{"formula": "Hf₅Nb", "sg": "#8", "xc": "PBE", "mean interatomic distance between hafnium and its 12 nearest neighbouring atoms [Å]": 3.142}
{"formula": "HfZrTi₂Ge₄", "sg": "#25", "case": "1 + 1 superlattice", "xc": "PBEsol", "mean interatomic distance between hafnium and its 12 nearest neighbouring atoms [Å]": 2.914}